Simulation summary

Formula; Space group; Case; Theory; Remark; Result
Na9Li6Mg; Pm-3m, cubic; dopants far apart; r²SCAN; -; N(E) within ~0.4 eV of E_F 0.485 states/eV per atom
Sr2CuO2ClI; I4mm, tetragonal; (100) surface plane, film thickness 7.9 Å; HISS; doubtful: it includes the strain energy of another functional's geometry; γ_surf 0.70 J m-2
BaRhZn2; R3m, rhombohedral; -; GGA-PBEsol; -; N(E) within ~0.4 eV of E_F 0.514 states/eV per atom
Si4CSn3; Pmm2, orthorhombic; -; GGA-PBEsol; -; N(E) within ~0.4 eV of E_F 0.216 states/eV per atom
CrMoF6; R-3, rhombohedral; neutral molybdenum-on-chromium antisite defect (Mo(Cr)), calculated in a cell of 32 atoms; HSE; -; highest spin magnetic moment among all atomic sites 2.437 Bohr magnetons
WCr2BiO8; Cmmm, orthorhombic; neutral tungsten-on-chromium antisite defect (W(Cr)), 24-atom simulation cell, with respect to the elemental phases; OFR2; doubtful: it includes the strain energy of another functional's geometry; formation enthalpy -0.15 eV
SrCaAu2Sn2; P-3m1, trigonal; -; vdW-DF2; doubtful; N(E) within ~0.4 eV of E_F 0.390 states/eV per atom
AgSb3; R-3m; neutral N interstitial, 52-atom cell; r²SCAN; -; maximum host-atom displacement Δr_max 1.270 Å